Computed values

crystal; space group; case; functional; remark; theoretical band gap [eV]
MnRh4CuGa2; No. 123; -; SCAN; -; 0.00
NbMoSe5; P21/m; -; DFT-HSE06; -; 0.00
RbCaVI2Cl4; No. 5; ferromagnetic configuration; DFT-HSE06; -; 2.57
Hf2Ni2GaBi; No. 115; same cell size and shape as Hf2Pt2GaBi; DFT-HSE06; -; 0.26
CeNF; No. 166; -; DFT-r2SCAN; -; 1.14
Rb4SiO4; No. 2; ε_[100] = -2%, uniaxial; HSE06@PBE; -; 4.36
Au2CuSbS4; No. 121; same cell size and shape as Ag2CuSbS4; HSE12; -; 0.00
Sc5CuSe6S2; No. 160; under biaxial strain of -1% in the (0001) plane; N12-SX; -; 1.84
YSiGe; No. 187; ordered, space group P-6m2, 100% unlike pairs; DFT-HSE06; -; 0.00
Na6AsPS8; No. 6; ε_[001] = +1%, uniaxial; DFT-PBEsol; -; 2.15
TiCuB; No. 164; -; DFT-PBEsol; -; 0.00
PtSSe; No. 166; ordered, space group R-3m, 38% unlike pairs; r2SCAN+D3(BJ); doubtful: the gap is so narrow that the bands may be crossed or inverted; 0.14
Cu2HgSnS3Te; No. 8; +5.4% shear deformation between [001] and [010]; DFT-HSE06; doubtful; 0.50
TaAs2; No. 12; -; DFT-HSE06; -; 0.00
Ag7Cu3; No. 12; under 12 GPa; TASK; -; 0.00
Ca2ScTaO6; No. 225; -; DFT-r2SCAN; doubtful: two programs disagree under PBEsol; 3.71